An O atom (bonded to 1 Ga and 2 Zn; to 1 Ga and 3 Zn without the defect; 3.06 Å from the defect) at interstitial H (charge -1; as H on metal; nearest metals Zn at 1.6 Å, In at 2.1 Å, Ga at 2.3 Å, Ga at 2.9 Å and Ga at 3.0 Å) in a-InGaZnO4 model prepared by cooling at 270 K/ps was studied in HSE06 on r2SCAN geometries (remark: such values missed their lab check; a learned potential made the glass; usually not the lowest form at this charge), where its C_Q(¹⁷O) equals 5.56 MHz.
Within r²SCAN, an oxygen dopant on a nitrogen site (O_N) in β-Si3N4 (on the N site with 3 Si neighbours at a mean 1.74 Å, net spin 1 μB at charge -2 and 0 μB at charge -3, in a metastable form at charge -2) (remark: it has rearranged away from the named sites; one charge is never the lowest (negative U); such barriers missed their lab check, and real ones can be far lower) is found to have a classical electron capture barrier at charge -2 from the configuration coordinate diagram of 0.27 eV, a Marcus-theory energy barrier to electron capture, initial charge -2 of 0.27 eV and a nonradiative hole capture barrier in the Marcus approximation, charge state -3 before capture of 1.24 eV.